{"formula": "rocksalt thorium monoantimonide", "xc": "RPA on RPBE's orbitals, for r²SCAN+rVV10's lowest face", "surface energy in the random phase approximation [J/m²]": 0.78}